Simulation summary

We ran r2SCAN+rVV10 on InAl₁₁O₁₇ (P6₃/mmc, hexagonal) (+1% biaxial strain in the (10-10) plane) and found that its E_strained − E_unstrained is 2.196 meV atom⁻¹ and its mean biaxial stress (tension positive) is 3.262 GPa. We ran PBEsol on Sc₂Pd₂Pb (P4/mbm, tetragonal) (remark: doubtful) and found that its D(E) averaged from about 0.2 eV below to about 0.2 eV above EF is 0.515 states/eV per atom. We ran LDA on C₆H₆Se₄ (P2₁, monoclinic) (at 2 GPa) and found that its theoretical direct band gap is 0.673 eV. When FeGe₂F₆ (P1̄, triclinic) (-2% biaxial strain in the (001) plane) is calculated with HSE06, the largest local spin magnetic moment μ_spin is 3.739 μ_B.